With ωB97X-D3(BJ), we obtain for gas-phase ligand exchange between PtHF5 and BH3 to form PtH2F4 and BH2F a bond distance d(B–H) (reactant 2, reacting bond) of 1.20 angstrom, a Mayer bond order in reactant 2 of the B–H bond involved in the reaction of 0.98 and a Hirshfeld charge on B in the second reactant of 0.18 e.